Sr2GaMnO5F in Pmmm by r2SCAN (remark: not the ground state) => largest spin moment on one atom 2.443 μB